La4YSe5 (I4/mmm); DFT-PBEsol (remark: without LO-TO splitting); maximum zone-center phonon frequency (no LO-TO splitting) 196 cm^-1
rhombohedral PtCu6 intermetallic (R-3m), V_Cu⁰ (site 1 of 3), 28-atom cell; r2SCAN+SOC; DOS within ~0.4 eV of EF 0.316 states/eV per atom
orthorhombic AgCuAu2Sn2 intermetallic (Cmme); DFT-HSE06; DOS within ~0.4 eV of EF 0.273 states/eV per atom
tetragonal LaPd6In intermetallic (P4/mmm), Sn_In, 1 in 4; r2SCAN+D3(BJ)-ATM; ΔE_sub -0.2 eV